{"formula": "bare Co(0001)", "case": "ordered monolayer of the alcohol C4H10O (R-OH → RO* + ½ H2, R = butyl), 5.44 molecules per nm², 2 per cell", "xc": "r2SCAN+rVV10 on rev-vdW-DF2 geometries", "remark": "not checked against measurements; uncertain by about 0.2 μB", "adsorption-induced change in the spin magnetic moment of the ferromagnetic slab [μB per molecule]": 0.3}